Compound, Symmetry, Case, Method, Result
Ag2CdS4Zr, "I-42m, #121", -0.5% biaxial strain in the (100) plane, DD-r2SCANH, calculated band gap 2.7 eV
As2Cd2PSbSn2, "C2, #5", -, hybrid DFT (HSE06), energy of formation -0.2 eV/atom
HfRuI6, P-31m, -1.5% biaxial strain in the (0001) plane, r2SCAN+D3(BJ), lowest optical phonon at the zone centre (negative if imaginary) -45.29 cm⁻¹
C3SiTiV, "P3m1, #156", at 6 GPa, PET-OMat-S (machine-learned potential), lowest optical phonon at the zone centre (negative if imaginary) 93.56 cm⁻¹